Cu (space group Fm-3m), ordered alloy with Ru on 1 of 16 Cu sites, neutral Cu15Ru cell of symmetry Im-3m, in tension along [110], other stresses relaxed by DFT-r2SCAN (remark: run without spin, though a magnetic state lies lower at the highest stress) -> transverse strain ε⊥ orthogonal to [001] and the load under an applied tensile strain of 10% 4.0 %